Simulation summary

## Be+Ge co-substituted rocksalt GaN (cation-site fractions: 4.17% Be, 4.17% Ge), fully relaxed, single Ga44Be2Ge2N48 SQS
r²SCAN+rVV10 results
remark: this method missed its lab check
energy referenced to the wurtzite polymorph: 889.5 meV per formula unit

## strontium and zirconium co-doped AlN, hexagonal BN-like polymorph with planarity enforced, 12.5% and 12.5% of cation sites respectively, fully relaxed, single Al36Sr6Zr6N48 SQS
PBEsol results
remark: not checked against measurements
energy referenced to the wurtzite polymorph: 163.6 meV per formula unit